bare TiN(100) versus amorphous SiO₂ with 4.1 OH per nm², initial uptake of tricarbonyl(trimethylenemethane)ruthenium after the inhibitor pyrrole (100 Pa; a full layer wherever it stays), precursor at 10 Pa by transition-state theory on r2SCAN+rVV10 (no better than guessing on published processes) (remark: this method missed its lab check on sticking probabilities; first steps on ideal surfaces, not a film's selectivity; one patch of a glass that a learned potential made; the limits are for a further step that takes 1 s or no time; the reference surface relaxed to a lower form; the slab has a lower form; this approach missed its lab check on selectivity; uptake on SiO2 is rough; uptake on TiN(100) is rough) => lower bound on log₁₀(r_TiN(100)/r_SiO₂) at 150 °C -16.5, lower bound on log₁₀(r_TiN(100)/r_SiO₂) at 250 °C -13.9, lower bound on log₁₀(r_TiN(100)/r_SiO₂) at 350 °C -11.8, upper-bound log10 uptake-rate ratio TiN(100)/SiO₂ at 150 °C -10.1, upper-bound log10 uptake-rate ratio TiN(100)/SiO₂ at 250 °C -6.9, upper-bound log10 uptake-rate ratio TiN(100)/SiO₂ at 350 °C -3.8